Computed values

transition-state theory on r2SCAN+rVV10 predicts that the reaction Ru(EtCp)(NC4H4) → Ru(EtCp)* + NC4H4* (Ru(EtCp)(NC4H4) = (ethylcyclopentadienyl)(pyrrolyl)ruthenium) at a full inhibitor layer of aniline (bound by aniline → C6H6N* + ½ H2; 1.9 per nm²), less one molecule per cell, on bare Ru(0001) (1.57 nm² cell, gas at 10 Pa) (remark: not checked against measurements; with estimated vibrations) has a Arrhenius activation energy of the reaction from the adsorbed state (250 °C) of 0.82 eV, a log10 of the prefactor of the reaction from the adsorbed state in s⁻¹ (250 °C) of 13.1, a log10 of the rate constant of the reaction from the adsorbed state in s⁻¹ (250 °C) of 5.2, a log10 of the reverse rate constant in s⁻¹ (250 °C) of 11.2 and a log10 of the forward rate per site in s⁻¹, ignoring the reverse reaction (250 °C) of 4.1.
r²SCAN gives an O atom (bonded to 2 In and 2 Zn; 3.75 Å from the defect) at an O vacancy (charge 0; the missing O was bonded to 1 In and 3 Zn; nearest metals In at 1.5 Å, Zn at 1.8 Å, Zn at 1.9 Å, Zn at 2.6 Å and Zn at 3.0 Å) in amorphous In-Ga-Zn oxide (In:Ga:Zn = 5:1:6) (remark: such values missed their lab check; a learned potential made the glass) a quadrupole coupling C_Q of ¹⁷O of -2.19 MHz and a field-gradient asymmetry η of 0.49.
HSE06 on r2SCAN+rVV10 geometries gives polar orthorhombic (Pca21) HfO2 with Ba on 3.12% of the cation sites and compensating vacancies on 1.56% of the O sites (stress-free, one quasi-random Hf31BaO63 cell, lowest unconstrained path found for polarization reversal in 32 formula units) a calculated band gap (at the transition state) of 5.49 eV.
HSE06-D3(BJ)//r2SCAN+rVV10 with a ωB97M-V cluster correction gives the etch step (*Si)2(*SiCl)SiCl + NH3(g) → (*Si)2(*SiCl)Si(NH2) + HCl(g) (NH3 replacing Cl) on Si(100)-(2×1), with one Cl on each dimer atom (1.18 nm² cell) (remark: r2SCAN+rVV10 missed its lab check on barriers; a higher saddle may lie on the way; the saddle covers only a later part of the step; the saddle covers only part of the step) a reverse barrier (from the adsorbed products) of 0.26 eV.